Calculated properties

amorphous SiO2 with 4.1 OH per nm², band of the bend of OH bonded to Si (mixed with the motion of the slab's own bonds; the 3rd highest in wavenumber of 3 such; one mode per cell) at the reacting site before the step O-H* + Hf(NEtMe)4 → O-Hf(NEtMe)3* + HNEtMe, 1.5 nm² cell
functional: PBEsol
remark: not checked against measurements; one small patch, and a learned potential made the glass; less sure, as it couples to atoms that were held; rough, from few k-points
infrared intensity (per cell, summed over both in-plane directions): 360 km/mol